[HSE03] Ti2TaGe in P4/mmm, Pb substituting for Ge, 1 in 8: DOS near EF (about ±0.4 eV) = 0.629 states/eV per atom
[DFT-PBEsol] Rh4Cr in I4/m: heat of formation = -0.06 eV per atom
[DFT-PBEsol] PtTa8(100) in I4/mmm, 9.6 Å film: DOS near EF (about ±0.2 eV) = 1.093 states/eV per atom
[PET-OMAD-S (machine-learned potential)] BiInPt5 in P4/mmm, neutral platinum-on-bismuth antisite defect (PtBi), 28-atom cell, from the pure elements: formation enthalpy = 1.08 eV
[MACE-MPA-0 (machine-learned potential)] Cu2CoSc3 in Cmmm: heat of formation = -0.31 eV per atom
[HLE16] AgLaCaTe3(010) in P2_1/m, 8.7 Å film (remark: doubtful): calculated min. direct gap = 0.367 eV
[DFT-r2SCAN] BiZr in P2_13: DOS near EF (about ±0.4 eV) = 0.461 states/eV per atom
[r²SCAN+SOC] Ga3ZnZr2 in R-3m: DOS near EF (about ±0.4 eV) = 0.439 states/eV per atom
[DFT-r2SCAN] Pb2HgBr4(001) in C2/m, 7.2 Å film: calculated min. direct gap = 1.989 eV
[rMS-RPBEl] InPd6Mn in P4/mmm, thallium incorporated on the indium sublattice (TlIn), 1 in 4 (remark: doubtful: it includes the strain energy of another functional's geometry): substitution energy = 1.04 eV
[DFT-r2SCAN] Cu4AgGd in F-43m, gold incorporated on the copper sublattice (AuCu), 1 in 16 (remark: doubtful: it includes the strain energy of another functional's geometry): substitution energy = -0.60 eV
[DFT-HSE06] rocksaline MoMgN2, vanadium incorporated on the molybdenum sublattice, 1 in 8: calculated energy of the lowest unoccupied state relative to the highest occupied state = 0.000 eV
[PBEsol+SOC] CdFe2O4 in I41/amd, neutral O vacancy, 28-atom cell (remark: doubtful: the moment doesn't fit the electron count, so bands are partly filled on this k-mesh): cell spin magnetic moment = 0.570 Bohr magnetons, largest local magnetic moment (spin contribution) = 3.755 Bohr magnetons, magnitude of the largest atomic orbital magnetic moment = 0.055 Bohr magnetons
[r²SCAN+SOC] Ru2TaGe(100) in I4/mmm, 4.1 Å film: work function = 4.35 eV
[DFT-PBEsol] Al2Cu2PtRhTi2 in P-4m2, neutral copper vacancy defect (VCu) (site 1 of 2), 32-atom cell: DOS near EF (about ±0.4 eV) = 0.599 states/eV per atom
[r²SCAN+rVV10+SOC] ordered Hf0.75Zr0.25C in P4/mmm, niobium incorporated on the hafnium sublattice (NbHf) (site 1 of 2), 1 in 12 (remark: doubtful: it includes the strain energy of another functional's geometry): substitution energy = 0.68 eV